Formula; System; Theory; Remark; Site-to-site variation in the centroid shift of the oxygen K-edge absorption spectrum (1σ, 24 sites) [eV]; Site-averaged oxygen K-edge X-ray absorption centroid shift (4 sites bonded to 1 gallium and 3 zinc atoms, each referenced to the same atom without the defect) [eV]; Mean O K-edge center-of-mass shift with respect to the defect-free structure at the same site, 5 sites bonded to 1 In, 1 Ga and 1 Zn [eV]; O K-edge XAS centroid shift versus the same atom in the defect-free cell, averaged over 4 sites with 4 Zn neighbours [eV]
amorphous In-Ga-Zn-O (In:Ga:Zn = 1:1:4); O atom (of those within 4 Å) whose 1s level changes most at an O vacancy (charge +2); r2SCAN with half a core hole; "such values missed their lab check; a learned potential made the glass; some sites include a lasting rearrangement of the glass"; 0.28; -0.23; -0.07; -0.10